Simulation summary

CsCuH₂ (cesium copper hydride) (C2/c, no. 15), temperature: 600, bands: hse06, doping: 21
functional: Boltzmann transport at a constant relaxation time (r2SCAN's bands fitted to HSE06's, with spin-orbit coupling)
Seebeck coefficient at 600 K and a hole concentration of 10²¹ cm⁻³ in the constant relaxation time approximation: 110 uV/K
m*_cond (p = 10²¹ cm⁻³, T = 600 K): 1.30 m_e
hole complexity factor at 600 K and p = 10²¹ cm⁻³: 1.9
(S²σ)_max for hole doping (CRTA, τ = 10 fs, T = 600 K): 29.0 μW/(cm K²)
peak thermoelectric power factor (PF) for holes along the most favourable axis at 600 K with a constant relaxation time of 10 fs: 74.3 μW/(cm K²)
ratio of the maximum p-type power factor along the best axis to the worst-axis power factor at the same carrier concentration and 600 K: 16.8